Computed values

* BeZnSi2P4 (I-4, tetragonal): r²SCAN (remark: doubtful) electron effective mass 0.41 m_0
* NaBZrO4 (I-4, tetragonal): r²SCAN electron effective mass 0.71 m_0
* LuOH (R-3m, rhombohedral): AM05 electron effective mass 0.70 m_0
* HfRhP (F-43m, cubic): r²SCAN electron effective mass 0.74 m_0
* NaCuHgGeSSe3 (P1, triclinic): r²SCAN electron effective mass 0.09 m_0
* Cs2SrCdBr6 (Fm-3m, cubic): PBEsol electron effective mass 0.30 m_0
* KGaGeSeS3 (P1): PBEsol+D3(BJ) electron effective mass 0.75 m_0
* Cs3ClI2 (P-3m1, trigonal): TM electron effective mass 0.38 m_0
* Co2SbAsS2 (P2_1, monoclinic): optB88-vdW+U electron effective mass 1.90 m_0
* PbMg2CdZn2Se6 (Cm, monoclinic): HSE06 electron effective mass 0.28 m_0
* Sr5Ca3Ru2N8 (P1, triclinic): MS0 (remark: doubtful: the gap is so narrow that the bands may be inverted) electron effective mass 0.99 m_0
* AgCuAl2O4 (P-6m2, hexagonal): PBEsol electron effective mass 0.72 m_0
* Pb3MoO6 (R-3): PBEsol electron effective mass 0.47 m_0
* KBiSSe (R3m): r²SCAN electron effective mass 0.23 m_0
* BeAg2I4 (I-42m, tetragonal): PBEsol electron effective mass 0.23 m_0
* K4Sr4AsPBi2 (I4mm, tetragonal): PBEsol electron effective mass 0.18 m_0
* Na2Ag3Br5 (C2/m, monoclinic): r²SCAN electron effective mass 0.27 m_0
* Ge2Sn2S3Te (Amm2, orthorhombic): r2SCAN+rVV10 electron effective mass 0.29 m_0
* Zn2SiGeSb4 (I-4, tetragonal): HISS (remark: doubtful) electron effective mass 0.16 m_0
* Cu2ZnTiS4 (I-42m, tetragonal): AM05 electron effective mass 1.06 m_0
* ScTlGeF6 (P312, trigonal): PBEsol (remark: doubtful) electron effective mass 2.21 m_0
* Cs2RbK3TeS2Se3 (P1, triclinic): LDA electron effective mass 0.32 m_0
* HfSnGe2O8 (P2/m, monoclinic): HLE16 electron effective mass 0.32 m_0
* Y2ZnGeO6 (R-3): PBEsol electron effective mass 0.49 m_0
* Pt4SnSi3S4 (P1): PBEsol electron effective mass 0.27 m_0
* Sc2InAl2N5 (R3m, rhombohedral): HSE06 electron effective mass 0.50 m_0
* RbNaCdO2 (C2/m, monoclinic): PBEsol electron effective mass 0.27 m_0
* Ba2AgAs (R-3m, rhombohedral): TASK electron effective mass 0.41 m_0
* Au2MgSiSe2Te2 (C2, monoclinic): AM05 electron effective mass 0.44 m_0
* AlIn2Ga2As5 (Cm): HISS electron effective mass 0.08 m_0
* BaMgAsCl (P4/nmm): PBEsol electron effective mass 0.33 m_0
* Ba4ZrSnO8 (Cmmm): SCAN+rVV10 electron effective mass 0.54 m_0